First-principles data

Formula & Symmetry & Case & Theory & Remark & Result \\
\hline
Ga2NiHf6 & P-62m & - & DFT-PBEsol & - & electronic DOS in a window of about ±0.4 eV centered on the Fermi energy 0.954 states/eV per atom; shear modulus (VRH average) 66.73 GPa; Young's modulus E in the Hill approximation 171.1 GPa; elastic stiffness constant C11 217.0 GPa; elastic stiffness constant C12 86.64 GPa; elastic stiffness constant C13 93.11 GPa \\
C14 Mn2Nb & - & neutral V_Mn (site 1 of 2), simulation box of 36 atoms & DFT-HSE06 & - & electronic DOS in a window of about ±0.4 eV centered on the Fermi energy 0.819 states/eV per atom \\
GaCoCuO4 & Imma & - & DFT (LDA) & not the ground state & electronic DOS in a window of about ±0.4 eV centered on the Fermi energy 0.714 states/eV per atom; spin polarization around the Fermi energy -14.05 %; largest single-site spin moment (m_max) 2.560 μB \\
CuSbF6 & Fm-3m & - & DFT (LDA) & - & electronic DOS in a window of about ±0.4 eV centered on the Fermi energy 0.430 states/eV per atom; largest single-site spin moment (m_max) 0.000 μB \\
AgAuAl2 & P-1 & - & MS1 & - & electronic DOS in a window of about ±0.4 eV centered on the Fermi energy 0.213 states/eV per atom \\
In4Ag7AuBi2Sb2 & Cm & - & DFT-r2SCAN & - & electronic DOS in a window of about ±0.4 eV centered on the Fermi energy 0.371 states/eV per atom \\
NiCuAl4 & P-3m1 & neutral Ni vacancy, 24-atom cell & DFT (LDA) & - & electronic DOS in a window of about ±0.4 eV centered on the Fermi energy 0.388 states/eV per atom \\
InIr4Sr2Sb3 & P-4m2 & - & DFT-PBEsol & - & electronic DOS in a window of about ±0.4 eV centered on the Fermi energy 0.554 states/eV per atom \\
InMg8 & I4/mmm & neutral O_i, simulation box of 27 atoms & DFT (LDA) & - & electronic DOS in a window of about ±0.4 eV centered on the Fermi energy 0.413 states/eV per atom \\
BaSr2Mg & C2/m & - & HSEsol & - & electronic DOS in a window of about ±0.4 eV centered on the Fermi energy 0.930 states/eV per atom \\
Al11Re4 & P-1 & Ge_Al (site 2 of 6), doped with 4.55% germanium & DFT (LDA) & - & electronic DOS in a window of about ±0.4 eV centered on the Fermi energy 0.197 states/eV per atom \\
Bi4PdRh & P4/mmm & - & r²SCAN+rVV10+SOC & - & electronic DOS in a window of about ±0.4 eV centered on the Fermi energy 0.495 states/eV per atom \\
Cu2ScSi2 & I4/mmm & neutral V_Sc, simulation box of 25 atoms & mBEEF & - & electronic DOS in a window of about ±0.4 eV centered on the Fermi energy 0.267 states/eV per atom \\
LaYP2 & P4/mmm & - & N12 & - & electronic DOS in a window of about ±0.4 eV centered on the Fermi energy 0.135 states/eV per atom \\
GaAgSc & P31m & neutral H_i, simulation box of 27 atoms & DFT (LDA) & - & electronic DOS in a window of about ±0.4 eV centered on the Fermi energy 0.491 states/eV per atom \\
Ta4V3 & P6/mmm & neutral V vacancy, 28-atom cell & DFT-HSE06 & - & electronic DOS in a window of about ±0.4 eV centered on the Fermi energy 0.713 states/eV per atom \\